Simulation summary

HSE06 predicts that a (100)-oriented surface of tetragonal Cs₂PdI₂Cl₄ (I4/mmm) (4.0 Å slab) has an E_vac − E_CBM of 4.7 eV.
r²SCAN-L gives NiAs-type CoSb a DOS near E_F (about ±0.4 eV) of 0.712 states/eV per atom.
MS1 gives the neutral point defect V_{Pd} (site 2 of 2) in orthorhombic Ba-Pd-Sn compound Ba₅Pd₂Sn (Fmmm) (cell size N_atoms = 32) (remark: doubtful: the moment doesn't fit the electron count, so bands are partly filled on this k-mesh) a net magnetic moment of the simulation cell (spin only) of 1.497 Bohr magnetons and a largest local magnetic moment (spin contribution) of 0.028 Bohr magnetons.
r2SCAN gives a (001)-oriented surface of orthorhombic indium bismuth telluride In₂BiTe (Cmcm) (15.3 Å slab) an avg. NN distance r_NN of 2.964 Å, an extent of the slab's atomic coordinates along the surface normal of 12.76 Å and a minimum nearest-neighbour distance of 2.906 Å.